rev-vdW-DF2 gives C2H5OH* on an otherwise adsorbate-free Ir(111) facet (coverage 0.98 per nm², intact) a shortest bond from adsorbate O to surface Ir of 2.28 angstrom.
RPBE predicts that atomic oxygen on the bare IrO<sub>2</sub>(110) surface (coverage 0.83 per nm²) (remark: the thin slab distorts) has a shortest bond from adsorbate O to surface Ir of 1.78 angstrom.